First-principles data

| compound | space group | case | theory | remark | result | expt. |
|---|---|---|---|---|---|---|
| Ge6PbTe8 | R-3 | - | MVS | - | N(E) within ~0.4 eV of EF 0.307 states/eV per atom | - |
| PtNiSi2 | Pm | +1.6% biaxial strain in the (001) plane | r2SCAN | - | N(E) within ~0.4 eV of EF 0.262 states/eV per atom; energy difference ΔE with respect to the unstrained lattice 6.090 meV per atom; average of the two in-plane principal stresses (tension taken as positive) 4.460 GPa | - |
| GdAg2In | Fm-3m | - | HISS | - | N(E) within ~0.4 eV of EF 0.281 states/eV per atom; spin polarization around the Fermi energy -12.26 %; largest local magnetic moment (spin contribution) 7.143 Bohr magnetons | - |
| NbMo3Se6Te2 | P3m1 | at 2 GPa | r²SCAN+D3(BJ) | - | N(E) within ~0.4 eV of EF 0.269 states/eV per atom | - |
| CrBiTe2 | R-3m | - | r2SCAN | - | N(E) within ~0.4 eV of EF 0.300 states/eV per atom; largest local magnetic moment (spin contribution) 3.182 Bohr magnetons | - |
| Mg4TeSeS10 | P-1 | at 1 GPa | PBEsol+D3(BJ) | - | N(E) within ~0.4 eV of EF 0.256 states/eV per atom | - |
| L10 PtMn | - | - | MS-PBEl | doubtful: the run may have ended in a false, metastable or unconverged electronic or spin state | N(E) within ~0.4 eV of EF 0.428 states/eV per atom; largest local magnetic moment (spin contribution) 3.798 Bohr magnetons | ordered moment = 4.3 μB (for Mn, atomically ordered) |
| Pt3Cu2Al | Cmmm | - | SG4 | - | N(E) within ~0.4 eV of EF 0.377 states/eV per atom | - |
| In8Al2N8BiSb | Pm | - | N12 | - | N(E) within ~0.4 eV of EF 0.152 states/eV per atom | - |
| Sb2CrO2S3 | I4/mmm | no spin | rev-vdW-DF2 | - | N(E) within ~0.4 eV of EF 0.839 states/eV per atom | - |
| CoNiAu2Sn8 | Fmmm | - | r2SCAN | - | N(E) within ~0.4 eV of EF 0.449 states/eV per atom | - |
| HfTiZr2O2 | P1 | - | mBEEF | - | N(E) within ~0.4 eV of EF 0.323 states/eV per atom | - |
| Nb2SeS | Cm | -2% biaxial strain in the (001) plane | AM05 | - | N(E) within ~0.4 eV of EF 0.631 states/eV per atom | - |
| ZrRuCoGe | F-43m | - | r2SCAN | - | N(E) within ~0.4 eV of EF 0.352 states/eV per atom; spin polarization around the Fermi energy 90.94 %; largest local magnetic moment (spin contribution) 1.163 Bohr magnetons | - |
| WMo2SnSe8 | P3m1 | on the lattice of WMo2VSe8 | vdW-DF2 | - | N(E) within ~0.4 eV of EF 0.279 states/eV per atom | - |
| Pu3Al | P4mm | +3.6% biaxial strain in the (001) plane, other dimensions held | GAM | - | N(E) within ~0.4 eV of EF 2.665 states/eV per atom; largest local magnetic moment (spin contribution) 5.078 Bohr magnetons | - |
| Ti2TaAlIr4Pt8 | Fmm2 | on the lattice of Ti2TaAlIr4Co8 | PBEsol | - | N(E) within ~0.4 eV of EF 0.370 states/eV per atom | - |
| NbSeS | P-3m1 | P-3m1 order with 25% unlike pairs | HSE06+D3(BJ) | - | N(E) within ~0.4 eV of EF 0.442 states/eV per atom | - |
| HfZr3Co4Pt4In4 | P-43m | - | r2SCAN | - | N(E) within ~0.4 eV of EF 0.246 states/eV per atom; spin polarization around the Fermi energy 48.41 %; largest local magnetic moment (spin contribution) 1.794 Bohr magnetons | - |
| CrAu3 | Pm-3m | spins parallel | PBEsol | - | N(E) within ~0.4 eV of EF 0.486 states/eV per atom; spin polarization around the Fermi energy 16.22 %; largest local magnetic moment (spin contribution) 3.682 Bohr magnetons | - |
| C8H7Cl4N2O2 | P21/m | at 4.5 GPa | r²SCAN+rVV10 | - | N(E) within ~0.4 eV of EF 0.034 states/eV per atom | - |
| Cu4AlInS6 | Cm | -2% uniaxial strain along [001] | HLE17 | - | N(E) within ~0.4 eV of EF 0.558 states/eV per atom | - |
| Nb5CoRu5Pt | Imm2 | - | rVV10 | - | N(E) within ~0.4 eV of EF 0.932 states/eV per atom | - |
| Ti6O | P-31c | - | PBEsol | - | N(E) within ~0.4 eV of EF 0.836 states/eV per atom | - |
| ScPd2Sb | Fm-3m | - | PBEsol | - | N(E) within ~0.4 eV of EF 0.358 states/eV per atom | - |
| Nb4Se3S5 | P3m1 | - | rVV10 | - | N(E) within ~0.4 eV of EF 0.576 states/eV per atom; modulus of rigidity (Hill average) 28.34 GPa; polycrystalline Young's modulus (Hill) 70.11 GPa; energy difference ΔE with respect to the Cm arrangement having 58% dissimilar-atom pairs 1.214 meV per atom; νH 0.237 | - |
| Sr2CaMgCu4Sb4 | C2/m | - | HSE06 | - | N(E) within ~0.4 eV of EF 0.053 states/eV per atom | - |
| Sc6As4TeS | C2/m | +1% uniaxial strain along [001] | r2SCAN | - | N(E) within ~0.4 eV of EF 0.350 states/eV per atom; energy difference ΔE with respect to the unstrained lattice 0.894 meV per atom; tension-positive uniaxial stress 1.375 GPa | - |
| Nb7Ni | R-3m | on the lattice of Nb7Pt | vdW-DF2 | - | N(E) within ~0.4 eV of EF 1.040 states/eV per atom | - |
| V2Sn3S6Se4 | P3m1 | +3% uniaxial strain along [11-20] | LDA | doubtful: the cells may differ in a second way, such as a distortion that only some of them made, so their differences needn't come from the stated change | N(E) within ~0.4 eV of EF 0.398 states/eV per atom | - |
| NpSb2 | Cmce | - | SCAN+rVV10 | - | N(E) within ~0.4 eV of EF 2.358 states/eV per atom; spin polarization around the Fermi energy 87.87 %; largest local magnetic moment (spin contribution) 3.851 Bohr magnetons | ordered moment = 1.9 μB (LaSb2 type, for Np) |
| NbPdSi | Pnma | +1% uniaxial strain along [100] | r2SCAN | - | N(E) within ~0.4 eV of EF 0.523 states/eV per atom; energy difference ΔE with respect to the unstrained lattice 0.892 meV per atom; tension-positive uniaxial stress 1.881 GPa | - |